Within DFT-PBEsol, a (111) film of TiAl3 (about 11 Å thick, with Pt for the outermost Al) is found to have a mean distance to the closest neighbouring atom of 2.641 angstrom, a height difference Δz between the highest and lowest atoms of 9.203 angstrom and a distance from a substituent to the closest unsubstituted atom of the slab of 2.583 angstrom. Within DFT-PBEsol, a (010)-cut slab of La2OS2 (film thickness ~8 Å, plane indexed on the ordered lattice, Se replacing the outermost S atoms) is found to have a mean distance to the closest neighbouring atom of 2.558 angstrom, a height difference Δz between the highest and lowest atoms of 6.359 angstrom and a distance from a substituent to the closest unsubstituted atom of the slab of 2.875 angstrom.